- homogeneous gas-phase protolytic reaction between Ta(CH3O)(CH3)3Cl and CH3OH producing Ta(CH3O)2(CH3)3 and HCl: ωB97X-D3(BJ) Ta–Cl bond distance (reacting bond, first reactant) 2.37 Å, Mayer bond order in reactant 1 of the Ta–Cl bond involved in the reaction 1.04, Hirshfeld partial charge on the Ta atom of the first reactant 0.71 e, H–O interatomic distance for the bond undergoing reaction in the second reactant 0.96 Å, Mayer bond order of the second reactant's reacting hydrogen–oxygen bond 0.98